* VWGeSi₃ (P4mm): LDA DOS near EF (about ±0.2 eV) 0.337 states/eV per atom
* MoNbSe₄ (Pmma): PBEsol+DMFT largest lasting magnetic moment of any d shell in the paramagnetic regime 0.195 μ_B, largest unscreened (instantaneous) d-shell local moment 1.777 μ_B, quasiparticle mass renormalization 1.142
* In₃Te₄ (R3̄m), I on the Te site (3-fold site), 1/16 substitution: r2SCAN+rVV10 DOS near EF (about ±0.4 eV) 0.230 states/eV per atom
* WMo₃Se₄Te₄, neutral Mo antisite on the Se site (site 3 of 4) in a sheet, cell size N_atoms = 72: HSEsol (remark: doubtful) valence band maximum below the vacuum level 5.47 eV
* La3Y3ScSe8 (R-3m), neutral Sc-on-Se antisite (5-fold site), 30-atom cell, from the pure elements: BEEF-vdW (remark: doubtful: it includes the strain energy of another functional's geometry) formation enthalpy 4.18 eV
* Ti₄RhPd(101) surface (P4/mmm), film thickness 11.6 Å: HSE06 (remark: doubtful: it includes the strain energy of another functional's geometry) E_surf 2.33 J/m²
* Pt₂In₃ (P3̄m1), Tl on the In site (11-fold site), 1/18 substitution: HSE06 DOS near EF (about ±0.4 eV) 0.213 states/eV per atom
* YMnC₂(112̄0) surface (P6₃/mmc), film thickness 8.4 Å: r2SCAN DOS near EF (about ±0.2 eV) 0.339 states/eV per atom, spin polarisation in the vicinity of the Fermi level -16.17 %, largest on-site spin moment 2.829 μ_B
* Mg2TiIn3S8 (R-3m), neutral S vacancy (next to 3 In and 1 Mg), 28-atom cell: HSE06 (remark: doubtful) calculated largest eigenvalue gap in the neighborhood of the Fermi level 1.619 eV
* Ge₂SbTe₄ (C2/m): r2SCAN volume per atom 30.9 Å³ per atom
* Li₂SnGeS₄ (Cm), neutral vacant Ge site, 32-atom supercell, elemental reference states: r2SCAN formation enthalpy 3.16 eV
* Hg₂Zn₅S₆Te (R3m): LDA calculated E_LUMO − E_HOMO 0.000 eV